Computed values

1. cubic InP (F4̄3m), phosphorus vacancies, defect charge of +1: HSE06 (partly with r²SCAN force constants) + T-matrix (remark: not checked against measurements; the defect's scattering is probably a little low; a charged defect's resonance can depend on the cell's size; a lower structure may have been missed; this charge state may not be the stable one) frequency of the lowest phonon-scattering resonance, sharp or broad, determined from scattering phase shifts 1.1 THz
2. zincblende GeSi (F4̄3m), point defect Na_{Si}, modeled as ordered, uncharged defect, 1 unpaired e⁻: HSE06 (partly with r²SCAN force constants) + T-matrix (remark: not checked against measurements; leaves out scattering by the defect's spin or reorientation; the change in the bonds probably reaches beyond the atoms calculated; rough, as its spin state depends on the k-points; the real, disordered material conducts heat much less well; rough, as an atom is too loosely held to be harmonic) frequency of the lowest phonon-scattering resonance, sharp or broad, determined from scattering phase shifts 0.31 THz
3. wurtzite BeO (P6₃mc), point defect C_{Be}, q = -2, off-site relaxation to a geometry resembling C_i + neighboring vacancy: PBEsol (partly with r²SCAN force constants) + T-matrix (remark: not checked against measurements; the defect's scattering is probably a little low; a charged defect's resonance can depend on the cell's size) frequency of the lowest phonon-scattering resonance, sharp or broad, determined from scattering phase shifts 5.3 THz
4. MgO (magnesium oxide) (Fm3̄m), point defect S_{O}, zero net charge: PBEsol (partly with r²SCAN force constants) + T-matrix (remark: not checked against measurements) frequency of the lowest phonon-scattering resonance, sharp or broad, determined from scattering phase shifts 6.7 THz
5. zinc-blende GaP (F-43m), Hf on Ga's site, charge +1: HSE06 (partly with r²SCAN force constants) + T-matrix (remark: not checked against measurements; the defect's scattering is probably a little low; a charged defect's resonance can depend on the cell's size; from a small supercell, whose images affect the defect strongly) frequency of the lowest phonon-scattering resonance, sharp or broad, determined from scattering phase shifts 2.1 THz
6. C (Fd-3m), Al on C's site, charge -1: r²SCAN + T-matrix (remark: not checked against measurements) frequency of the lowest phonon-scattering resonance, sharp or broad, determined from scattering phase shifts 12 THz
7. cubic BAs (F-43m), interstitial P, charge +1: PBEsol (partly with r²SCAN force constants) + T-matrix (remark: not checked against measurements; from a small supercell, whose images affect the defect strongly) frequency of the lowest phonon-scattering resonance, sharp or broad, determined from scattering phase shifts 1.9 THz
8. wurtzite GaN (P6₃mc), point defect Znᵢ, defect charge of +2: PBEsol (partly with r²SCAN force constants) + T-matrix (remark: not checked against measurements; the defect's scattering is probably a little low; a charged defect's resonance can depend on the cell's size) frequency of the lowest phonon-scattering resonance, sharp or broad, determined from scattering phase shifts 3.0 THz
9. ZnInGaO₄ (zinc indium gallium oxide) (R3m), point defect Liᵢ, ordered structure, +1 charge state: HSE06 (partly with r²SCAN force constants) + T-matrix (remark: not checked against measurements; the defect's scattering is probably a little low; a charged defect's resonance can depend on the cell's size; the real, disordered material conducts heat much less well) frequency of the lowest phonon-scattering resonance, sharp or broad, determined from scattering phase shifts 4.1 THz
10. beta-SiC, point defect Ca_{C}, charge state +2, Ca relaxed off-center: r²SCAN + T-matrix (remark: not checked against measurements; the defect's scattering is probably a little low; a charged defect's resonance can depend on the cell's size) frequency of the lowest phonon-scattering resonance, sharp or broad, determined from scattering phase shifts 3.8 THz
11. B3 AlP, point defect Sb_{Al}, zero net charge: PBEsol (partly with r²SCAN force constants) + T-matrix (remark: not checked against measurements; from a small supercell, whose images affect the defect strongly; the force constants are rough) frequency of the lowest phonon-scattering resonance, sharp or broad, determined from scattering phase shifts 1.4 THz
12. BN (F-43m), Zr on B's site, charge +1: HSE06 (partly with r²SCAN force constants) + T-matrix (remark: not checked against measurements; the defect's scattering is probably a little low; a charged defect's resonance can depend on the cell's size; from a small supercell, whose images affect the defect strongly) frequency of the lowest phonon-scattering resonance, sharp or broad, determined from scattering phase shifts 4.4 THz
13. diamond cubic Si (Fd3̄m), point defect Re_{Si}, defect charge of -1: r²SCAN + T-matrix (remark: not checked against measurements) frequency of the lowest phonon-scattering resonance, sharp or broad, determined from scattering phase shifts 2.5 THz
14. bixbyite In2O3 (Ia-3), interstitial B, charge +3: r²SCAN + T-matrix (remark: not checked against measurements; the defect's scattering is probably a little low; a charged defect's resonance can depend on the cell's size) frequency of the lowest phonon-scattering resonance, sharp or broad, determined from scattering phase shifts 2.8 THz
15. alpha-Ga₂O₃ (R3̄c), point defect Y_{Ga}, zero net charge: HSE06 (partly with r²SCAN force constants) + T-matrix (remark: not checked against measurements) frequency of the lowest phonon-scattering resonance, sharp or broad, determined from scattering phase shifts 3.3 THz
16. α-Ge, point defect Sr_{Ge}, q = -2, off-site relaxation to a geometry resembling Sr_i + neighboring vacancy: HSE06 (partly with r²SCAN force constants) + T-matrix (remark: not checked against measurements; from a small supercell, whose images affect the defect strongly; rough, as an atom is too loosely held to be harmonic) frequency of the lowest phonon-scattering resonance, sharp or broad, determined from scattering phase shifts 0.62 THz
17. ZB GaAs, point defect B_{As}, defect charge of -2: PBEsol (partly with r²SCAN force constants) + T-matrix (remark: not checked against measurements; the defect's scattering is probably a little low; a charged defect's resonance can depend on the cell's size) frequency of the lowest phonon-scattering resonance, sharp or broad, determined from scattering phase shifts 3.3 THz
18. wurtzite AlN (P6₃mc), point defect Oᵢ, zero net charge: PBEsol (partly with r²SCAN force constants) + T-matrix (remark: not checked against measurements) frequency of the lowest phonon-scattering resonance, sharp or broad, determined from scattering phase shifts 4.7 THz
19. sphalerite ZnSe, point defect B_{Se}, -1 charge state with 2 unpaired e⁻: HSE06 (partly with r²SCAN force constants) + T-matrix (remark: not checked against measurements; the defect's scattering is probably a little low; a charged defect's resonance can depend on the cell's size; leaves out scattering by the defect's spin or reorientation; from a small supercell, whose images affect the defect strongly) frequency of the lowest phonon-scattering resonance, sharp or broad, determined from scattering phase shifts 2.9 THz